Computed values

Task: estimate the r2SCAN+D3(BJ)-ATM result for the neutral indium vacancy (site 5 of 6) in In$_6$PAs$_4$Sb in P3m1, trigonal (36-site supercell, all Δμ = 0 relative to the elemental phases).
Answer: E$_f$ 2.16 eV

Q: What does PBEsol give for a neutral Te-on-Pb antisite in Pb2CdTe3 in Immm (30-atom cell, from the pure elements)?
A: The E$_f$ is 1.46 eV.

Task: estimate the PET-OMat-S (machine-learned potential) result for a neutral W vacancy (site 1 of 2) in W2TiSi2C5 in P3m1 (40-atom cell, from the pure elements).
Answer: E$_f$ 2.37 eV

Q: What does r2SCAN give for the neutral cadmium vacancy in ilmenite cadmium metastannate in R-3, rhombohedral (40-site supercell, all Δμ = 0 relative to the elemental phases)?
A: The E$_f$ is 6.57 eV.

Q: What does rev-vdW-DF2 give for a neutral Ag vacancy in SrAgSi in P63/mmc (24-atom cell, from the pure elements) (remark: doubtful: it includes the strain energy of another functional's geometry)?
A: The E$_f$ is 1.43 eV.

Q: What does HSE06 give for the neutral gallium vacancy in GaTlF$_6$ in R-3, rhombohedral (32-site supercell, all Δμ = 0 relative to the elemental phases) (remark: doubtful: it includes the strain energy of another functional's geometry)?
A: The E$_f$ is 14.45 eV.

Q: What does LDA give for a neutral iridium-on-copper antisite in CuIr$_3$ in P4/mmm, tetragonal (32-atom simulation cell, Cu-rich chemical potentials) (remark: doubtful: it includes the strain energy of another functional's geometry)?
A: The E$_f$ is 0.00 eV.

Task: estimate the HSE06 result for a neutral nitrogen interstitial defect in Ni$_6$PtGe in P-6m2, hexagonal (24-site supercell, all Δμ = 0 relative to the elemental phases) (remark: doubtful: it includes the strain energy of another functional's geometry).
Answer: E$_f$ 0.89 eV

Q: What does HSE06 give for the neutral sulfur vacancy (site 3 of 5) in Zn$_3$Cd$_4$S$_5$Te$_2$ in R3m, rhombohedral (42-site supercell, all Δμ = 0 relative to the elemental phases) (remark: doubtful: it includes the strain energy of another functional's geometry)?
A: The E$_f$ is 2.98 eV.

Q: What does PBEsol give for a neutral Ga vacancy in CaIn6Ga in P4/mmm (32-atom cell, from the pure elements)?
A: The E$_f$ is 0.30 eV.

Q: What does HSE06 give for a neutral Ru-on-Ti antisite (site 1 of 3) in Ti6RuAlC4 in P-6m2 (48-atom cell, from the pure elements) (remark: doubtful: it includes the strain energy of another functional's geometry)?
A: The E$_f$ is 1.32 eV.

Task: estimate the optB88-vdW result for a neutral boron interstitial defect in PtY$_8$Se$_3$S$_4$ in R-3m, rhombohedral (32-site supercell, all Δμ = 0 relative to the elemental phases) (remark: doubtful: it includes the strain energy of another functional's geometry).
Answer: E$_f$ 2.54 eV

Task: estimate the PBEsol result for a neutral ruthenium-on-molybdenum antisite (next to 8 Mo) in RuMo$_8$ in I4/mmm, tetragonal (27-atom simulation cell, Ru-rich chemical potentials).
Answer: E$_f$ 0.76 eV

Q: What does HSE06 give for a neutral Mg vacancy (next to 2 Cu, 1 Ir, 5 La and 4 Mg) in Mg4La2IrCu in Amm2 (24-atom cell, from the pure elements) (remark: doubtful: it includes the strain energy of another functional's geometry)?
A: The E$_f$ is 1.59 eV.

Task: estimate the PBEsol result for the neutral arsenic vacancy in Ga$_6$N$_2$P$_3$As in P3m1, trigonal (48-site supercell, all Δμ = 0 relative to the elemental phases) (remark: doubtful).
Answer: E$_f$ 1.97 eV

Task: estimate the HSE06 result for the neutral silicon vacancy in Lu$_5$Si$_3$ in P6$_3$/mcm, hexagonal (32-atom simulation cell, Lu-rich chemical potentials) (remark: doubtful: it includes the strain energy of another functional's geometry).
Answer: E$_f$ 1.20 eV

Q: What does r2SCAN+SOC give for a neutral N interstitial in PdBiSe in P3m1 (27-atom cell, from the pure elements) (remark: doubtful: it includes the strain energy of another functional's geometry)?
A: The E$_f$ is 2.19 eV.

Q: What does GAM give for a neutral H interstitial in Y3Ir2In4 in P-6 (27-atom cell, from the pure elements) (remark: doubtful: it includes the strain energy of another functional's geometry)?
A: The E$_f$ is 0.06 eV.

Q: What does r2SCAN give for a neutral phosphorus-on-arsenic antisite (next to 2 Al and 2 Ga) in ordered Ga$_{0.5}$Al$_{0.5}$P$_{0.75}$As$_{0.25}$ in P1, triclinic (32-site supercell, all Δμ = 0 relative to the elemental phases)?
A: The E$_f$ is -0.22 eV.

Q: What does BEEF-vdW give for the neutral zirconium vacancy (site 1 of 2) in InZr$_3$ in I4/mmm, tetragonal (36-atom simulation cell, Zr-rich chemical potentials) (remark: doubtful: it includes the strain energy of another functional's geometry)?
A: The E$_f$ is 2.14 eV.

Q: What does PBEsol+D3(BJ) give for the neutral arsenic vacancy in Ga$_4$NP$_2$As in P-4m2, tetragonal (32-site supercell, all Δμ = 0 relative to the elemental phases) (remark: doubtful: it includes the strain energy of another functional's geometry)?
A: The E$_f$ is 2.71 eV.

Task: estimate the HSE06 result for the neutral iridium vacancy (site 1 of 2) in Ir$_3$Mg in I4/mmm, tetragonal (32-atom simulation cell, Ir-rich chemical potentials) (remark: doubtful: it includes the strain energy of another functional's geometry).
Answer: E$_f$ 2.73 eV

Task: estimate the PET-OMAD-S (machine-learned potential) result for a neutral Au vacancy in Ba2CaAu in P4/mmm (32-atom cell, from the pure elements).
Answer: E$_f$ 1.31 eV

Q: What does PBEsol give for the neutral platinum vacancy (4-fold site) in Pt$_4$Sr$_2$Si$_3$ in C2, monoclinic (36-site supercell, all Δμ = 0 relative to the elemental phases)?
A: The E$_f$ is 2.03 eV.